LuSF in R-3m, #166, temperature: 300 K; DFT (r2SCAN); median MFP of heat-carrying phonons: 37 nm; κ-weighted median phonon speed: 2.2 km/s; median lifetime of heat-carrying phonons: 13 ps
Nd2Fe2O3Se2 in I4/mmm, #139, temperature: 600 K; DFT (r2SCAN); median MFP of heat-carrying phonons: 2.9 nm; κ-weighted median phonon speed: 2.4 km/s; median lifetime of heat-carrying phonons: 1.7 ps
MgGaAlTeSe3 in P1, #1, temperature: 300 K; r2SCAN+rVV10; median MFP of heat-carrying phonons: 92 nm; κ-weighted median phonon speed: 2.2 km/s; median lifetime of heat-carrying phonons: 39 ps
FeB2 (iron diboride) in Pnma, #62, temperature: 300 K; DFT (r2SCAN); median MFP of heat-carrying phonons: 80 nm; κ-weighted median phonon speed: 5.9 km/s; median lifetime of heat-carrying phonons: 12 ps
Ca2AuAs in Fm-3m, at 300 K; DFT (r2SCAN); median MFP of heat-carrying phonons: 3.2 nm; κ-weighted median phonon speed: 2.0 km/s; median lifetime of heat-carrying phonons: 2.0 ps
VBr3 (vanadium(III) bromide) in P-1, #2, temperature: 600 K; r2SCAN+U+rVV10; median MFP of heat-carrying phonons: 7.8 nm; κ-weighted median phonon speed: 1.7 km/s; median lifetime of heat-carrying phonons: 4.1 ps
gamma-Fe2WO6, temperature: 300 K; r2SCAN+U; median MFP of heat-carrying phonons: 44 nm; κ-weighted median phonon speed: 3.1 km/s; median lifetime of heat-carrying phonons: 9.2 ps
Y2SiO4S in Pbcm, at 300 K; DFT (r2SCAN); median MFP of heat-carrying phonons: 15 nm; κ-weighted median phonon speed: 3.1 km/s; median lifetime of heat-carrying phonons: 5.4 ps
half-Heusler ZrCoSb in F-43m, at 300 K; DFT (r2SCAN); median MFP of heat-carrying phonons: 43 nm; κ-weighted median phonon speed: 2.9 km/s; median lifetime of heat-carrying phonons: 15 ps
Ca3Cu2Zn2P4 in P-3m1, #164, temperature: 300 K; DFT (r2SCAN); median MFP of heat-carrying phonons: 37 nm; κ-weighted median phonon speed: 3.0 km/s; median lifetime of heat-carrying phonons: 12 ps
CdPtF6 in R-3, #148, temperature: 300 K; DFT (r2SCAN); median MFP of heat-carrying phonons: 15 nm; κ-weighted median phonon speed: 2.5 km/s; median lifetime of heat-carrying phonons: 6.8 ps
Sr3ZnCoO6 in C2/c, at 600 K; r2SCAN+U; median MFP of heat-carrying phonons: 8.8 nm; κ-weighted median phonon speed: 3.3 km/s; median lifetime of heat-carrying phonons: 2.5 ps